Calculated properties

Within r²SCAN+rVV10, BaB2Se4 (space group Cccm) is found to have a ΔH_f of -0.85 eV per atom.
triclinic Zn2(HCO2)3(OH) (space group P1) was studied in DFT-r2SCAN, where its ΔH_f equals -1.08 eV per atom.
tetragonal AgBiSe2 (space group I4_1/amd) was studied in r²SCAN+rVV10, where its ΔH_f equals -0.28 eV per atom. Experiment gives AgBiSe2 (P-3m1) a formation enthalpy of -94.1 kJ/mol (298 K, EMF).
rhombohedral Ca2Cd2P2Te (space group R-3m) was studied in r²SCAN+rVV10, where its ΔH_f equals -1.05 eV per atom.
Within DFT-PBEsol, B2 CoBe is found to have a ΔH_f of -0.32 eV per atom.
alpha-LuAlB4 was studied in DFT-r2SCAN, where its ΔH_f equals -0.54 eV per atom.
cubic Cs2NaBi (space group F-43m) was studied in r²SCAN+rVV10, where its ΔH_f equals -0.49 eV per atom.
Within DFT-r2SCAN, tetragonal LiAlSiS4 (space group I-4) is found to have a ΔH_f of -1.12 eV per atom.
Within r²SCAN+rVV10, Sr3P14 (space group P21/c) is found to have a ΔH_f of -0.57 eV per atom.
Within r²SCAN+rVV10, triclinic SrS7O22 (space group P1) is found to have a ΔH_f of -1.42 eV per atom.
Within HSE06+D3, trigonal Hg3AsBr3 (space group P-3m1) is found to have a ΔH_f of -0.39 eV per atom.
ScRuAs (space group P-62m) was studied in DFT-r2SCAN, where its ΔH_f equals -1.06 eV per atom.
triclinic Si(OH)F3 (space group P-1) was studied in r²SCAN+rVV10, where its ΔH_f equals -2.76 eV per atom.
SrVO3F (space group Pnma) was studied in DFT-r2SCAN, where its ΔH_f equals -3.16 eV per atom.
Within DFT-r2SCAN, hexagonal Cs3Na2LiSb2 (space group P6_3/mmc) is found to have a ΔH_f of -0.57 eV per atom.
orthorhombic LiBaCl3 (space group Ama2) was studied in DFT-r2SCAN, where its ΔH_f equals -2.56 eV per atom.
monoclinic AlI2Br (space group C2/m) was studied in r²SCAN+rVV10, where its ΔH_f equals -0.89 eV per atom.
Within r²SCAN+D4, orthorhombic NbO2Br (space group Pnma) is found to have a ΔH_f of -2.38 eV per atom.
RbZnSb (space group P63/mmc) was studied in r²SCAN+rVV10, where its ΔH_f equals -0.49 eV per atom.
Within r²SCAN+U, trigonal Li6CuCo2O6F3 (space group P-31m) is found to have a ΔH_f of -2.11 eV per atom.
orthorhombic CsNbMoO6 (space group Ima2) was studied in DFT-r2SCAN, where its ΔH_f equals -2.53 eV per atom.
Within r²SCAN+rVV10, cubic LiLuNiSn (space group F-43m) is found to have a ΔH_f of -0.61 eV per atom.
Within DFT-r2SCAN, orthorhombic KIO3 (space group Pnma) is found to have a ΔH_f of -0.96 eV per atom. As measured, KIO3 (P1) has a formation enthalpy of -508.4 kJ/mol (298 K).
Within r²SCAN+rVV10, hexagonal Ba2Al2I (space group P6_3/mmc) is found to have a ΔH_f of -0.91 eV per atom.
Within DFT-r2SCAN, NaCl-type RhH is found to have a ΔH_f of 0.05 eV per atom.
Cs2TeSe2 (space group Immm) was studied in DFT-r2SCAN, where its ΔH_f equals -0.99 eV per atom.
tetragonal CsAgMgTe2 (space group I-4m2) was studied in r²SCAN+rVV10, where its ΔH_f equals -0.94 eV per atom.
Within DFT-r2SCAN, monoclinic Cs2PbSe2 (space group Pm) is found to have a ΔH_f of -1.01 eV per atom.
Within DFT-r2SCAN, tetragonal Hf3Al2 (space group P4_2/mnm) is found to have a ΔH_f of -0.38 eV per atom.
tetragonal Cs2Ag2ZrTe4 (space group P4_2/mcm) was studied in DFT-r2SCAN, where its ΔH_f equals -0.96 eV per atom.
tetragonal WOCl4 (space group I4) was studied in rev-vdW-DF2, where its ΔH_f equals -1.36 eV per atom. Experiment gives WOCl4 (I4) a formation enthalpy of -689 kJ/mol (tetragonal).
gamma-MnO2 (space group C2/m) was studied in r²SCAN+U, where its ΔH_f equals -1.83 eV per atom. When MnO2 (phase not stated) is measured, the formation enthalpy is -520 kJ/mol, or -1.796 eV/atom (298 K).